Crystal	Space group	System	Functional	Remark	Result
low quartz (O2Si)	-	P_{O}, charge 0, spin 1/2, about C1 symmetry, nucleus: O with 2 Si at 1.61 Å, 3.08 Å from the atom with the most spin	r²SCAN on HSE06 geometries	in a test radical the isotropic part was over 25% off the all-electron value	isotropic ¹⁷O HFCC -15.2 MHz; anisotropic ¹⁷O hyperfine coupling constant b (A∥ = a + 2b) -3.05 MHz
baddeleyite-type HfO2	-	(Al_{Hf}–N_{O}) defect complex, charge -1, spin 1/2, on the O site with 3 Hf at a mean 2.08 Å, about C1 symmetry, nucleus: O with 1 Al at 1.85 Å and 2 Hf at 2.02 to 2.12 Å, 2.73 Å from the atom with the most spin	r²SCAN on HSE06 geometries	this charge is never the stable one; in a test radical the isotropic part was over 25% off the all-electron value	isotropic ¹⁷O HFCC -7.51 MHz; anisotropic ¹⁷O hyperfine coupling constant b (A∥ = a + 2b) -3.33 MHz
α-Al2O3	R-3c, No. 167	(Si_{Al}–H_{i}) defect complex, charge +1, spin 1/2, about C1 symmetry, nucleus: O with 4 Al at 1.86 to 1.99 Å and 1 H at 2.02 Å, 2.02 Å from the atom with the most spin	PBEsol on HSE06 geometries	this charge is never the stable one	isotropic ¹⁷O HFCC -40.4 MHz; anisotropic ¹⁷O hyperfine coupling constant b (A∥ = a + 2b) -10.6 MHz; e²qQ/h for ¹⁷O 2.00 MHz; site spin magnetisation (Voronoi-cell integration) 0.061 electrons
monoclinic O2Zr	-	Vac_{Zr}, charge -1, spin 1/2, about C1 symmetry, nucleus: O with 3 Zr at 2.06 to 2.11 Å, 2.89 Å from the atom with the most spin	r²SCAN on HSE06 geometries	the state is in doubt; in a test radical the isotropic part was over 25% off the all-electron value	isotropic ¹⁷O HFCC -4.80 MHz; anisotropic ¹⁷O hyperfine coupling constant b (A∥ = a + 2b) -3.00 MHz